Calculated properties

At the MACE-MPA-0 (machine-learned potential) level, tetragonal Pb5S2SeTe2 (#107) shows a formation energy per atom of -0.46 eV per atom. According to rSCAN, hexagonal BiPbRb (#186) (remark: doubtful: it includes the strain energy of another functional's geometry) has a formation energy per atom of -0.36 eV per atom. According to LDA, tetragonal Na2HCl (#123) has a formation energy per atom of -1.14 eV per atom. According to HSE06, Mg3Cd2HgSe6 (P3m1) has a formation energy per atom of -1.01 eV per atom. According to r2SCAN, trigonal In4NAsSb2 (#156) has a formation energy per atom of 0.02 eV per atom. According to HSE06, orthorhombic AuAgK8Br6 (#71) has a formation energy per atom of -1.44 eV per atom. At the PET-OMat-S (machine-learned potential) level, CrFe3 (P-6m2) shows a formation energy per atom of 0.12 eV per atom. According to vdW-DF-cx, Li2Ba7Sn2P12O40 (P-1) has a formation energy per atom of -2.65 eV per atom. According to MACE-MPA-0 (machine-learned potential), Fe3Cu2 (P-3m1) has a formation energy per atom of 0.48 eV per atom. According to PET-OMAD-S (machine-learned potential), monoclinic Mo6W (#12) has a formation energy per atom of 0.00 eV per atom. At the r2SCAN level, tetragonal AlMo2Nb3 (#123) shows a formation energy per atom of -0.19 eV per atom. At the PBEsol level, tetragonal K2SeCl2Br4 (#87) shows a formation energy per atom of -1.11 eV per atom. According to MS0, tetragonal Al4Ni2PtCo (#99) (remark: doubtful: it includes the strain energy of another functional's geometry) has a formation energy per atom of -0.80 eV per atom. At the MS1 level, orthorhombic NbOBr3 (niobium(V) oxybromide) (#39) (remark: doubtful: it includes the strain energy of another functional's geometry) shows a formation energy per atom of -1.49 eV per atom. As measured, NbOBr3 (phase not stated) has a formation enthalpy of -178.6 kcal/mol (298 K). According to PET-OMAD-S (machine-learned potential), orthorhombic PbRhHf (#62) has a formation energy per atom of -0.32 eV per atom. According to SevenNet-0 (machine-learned potential), tetragonal Li2Tl2SeTe (#99) has a formation energy per atom of -0.75 eV per atom. At the PBEsol level, tetragonal Sc4BAs2 (#139) shows a formation energy per atom of -0.85 eV per atom. At the PET-OMat-S (machine-learned potential) level, La2FeGe4 (Amm2) shows a formation energy per atom of -0.61 eV per atom. According to r2SCAN, rhombohedral Pt2Co4Ir (#160) (remark: doubtful: it includes the strain energy of another functional's geometry) has a formation energy per atom of 0.03 eV per atom. At the rVV10 level, UAg2Si2 (P4/nmm) (remark: doubtful: it includes the strain energy of another functional's geometry) shows a formation energy per atom of 0.12 eV per atom. At the rev-vdW-DF2 level, monoclinic SnTl2F2Cl4 (#12) shows a formation energy per atom of -1.55 eV per atom. According to LDA, Sc5Ag4In (P4/mmm) (remark: doubtful: it includes the strain energy of another functional's geometry) has a formation energy per atom of -0.35 eV per atom. According to PBEsol, a two-dimensional (2D) nanosheet of ordered CdS0.5Se0.5 has a formation energy per atom of -0.38 eV per atom. According to rev-vdW-DF2, trigonal GaAs5Se6Te3 (#156) has a formation energy per atom of -0.10 eV per atom.